Simulation summary

1. Cu [Fm-3m], solute Pd on the (111) surface, unreconstructed, with the A step (close-packed, with a square microfacet), on the vicinal (557) surface with terraces 12.4 Å wide, one Pd per 7.6 Å of step, with Pd in place of a top-layer Cu atom at the step's foot: PBEsol (remark: converged only to about 0.04 eV) work-function shift Δφ with respect to the clean surface 0.08 eV
2. cubic Co (cobalt) [Fm3̄m], Al impurity on the (111) surface, surface: vicinal (332) (unreconstructed), step: B (close-packed, triangular microfacet), terrace width: 11.3 Å, line density: 1 Al/7.3 Å of step, site: substitutional Al_Co (top layer, step foot): PBEsol (remark: converged only to about 0.04 eV) work-function shift Δφ with respect to the clean surface 0.03 eV